r2SCAN on HSE06 geometries gives an oxygen divacancy (Va_O–Va_O) in m-zirconia (charge -1, spin 1/2, on the O site with 4 Zr at a mean 2.21 Å and the O site with 4 Zr at a mean 2.21 Å, about Ci symmetry, nucleus: Zr with 6 O at 2.05 to 2.26 Å, 3.46 Å from the atom with the most spin, mean of 2 alike) (remark: not checked against measurements) a quadrupole coupling eQVzz/h of ⁹¹Zr of -38.6 MHz.
DFT-HSE06 gives the vacancy–F complex (Va_O–F_O) in HZO (Pc) (polar orthorhombic phase, Hf and Zr in alternate (001) planes, charge 0, spin 1/2, on the O site with 2 Hf and 1 Zr at a mean 2.11 Å and the O site with 2 Hf and 2 Zr at a mean 2.19 Å, about C1 symmetry, nucleus: Zr with 6 O at 2.07 to 2.25 Å, with the most spin) (remark: not checked against measurements) a quadrupole coupling eQVzz/h of ⁹¹Zr of -24.8 MHz and a field-gradient asymmetry η of 0.87.